Computed values

According to DFT-PBEsol, Nb2Zr4C3N3 [No. 164] (P-3m1 ordered phase, 17% dissimilar pairs) has an electronic density of states near the Fermi level (within about 0.4 eV) of 0.282 states/eV per atom and a total energy minus that of the P-3m1 configuration in which 33% of pairs are unlike of 9.875 meV atom⁻¹.
At the DFT-PBEsol level, indium niobium telluride (InNbTe4) [No. 74] (using the BiNbTe4 cell parameters) shows an electronic density of states near the Fermi level (within about 0.4 eV) of 0.606 states/eV per atom.